Simulation summary

When BaCa2IrLa (No. 123) is calculated with GGA-PBEsol, the B_0 is 35 GPa.

We ran PET-OMAD-S (machine-learned potential) on RbKNaSb (P63mc) and found that its B_0 is 14 GPa.

When Hf4InGaC2 (P-6m2) is calculated with GGA-PBEsol, the B_0 is 144 GPa.

We ran PET-OMAD-S (machine-learned potential) on B2 InPd and found that its B_0 is 126 GPa.

When InNY2 (No. 166) is calculated with GGA-PBEsol, the B_0 is 90 GPa.

When VNiIrPt (Pmmm) is calculated with MACE-MPA-0 (machine-learned potential), the B_0 is 270 GPa.

We ran GGA-PBEsol on CaMo2O8Pb (No. 82) and found that its B_0 is 77 GPa.

When CsPd2Rb3Te4 (No. 5) is calculated with GGA-PBEsol, the B_0 is 23 GPa.

When STeY2 (No. 160) is calculated with PET-OMat-S (machine-learned potential), the B_0 is 73 GPa.

We ran GGA-PBEsol on Mg2SeTe3Zn2 (No. 8) and found that its B_0 is 45 GPa.

When CuIn2Nb (No. 123) is calculated with HSE06, the B_0 is 120 GPa.

We ran GGA-PBEsol on Cu3Nb (No. 139) and found that its B_0 is 188 GPa.